Calculated properties

Q: What does RPBE ΔSCF on r2SCAN+rVV10 geometries give for a surface Co atom (bonded to 9 Co, and to N of the adsorbate; 0.2 Å above the adsorbate-free surface's top heavy atom) beside intact adsorbed NF3 on pristine cobalt (0001) substrate (coverage = 1.19/nm2) (remark: its lab check passed, but had no case like this; its calibration, in a metal, may not carry over; at best metastable, as a reacted form is lower; about the mean of a spin-split line)?
A: The core-level Co 2p3/2 binding energy (from the Fermi level, calibrated to one measured line) is 778.19 eV.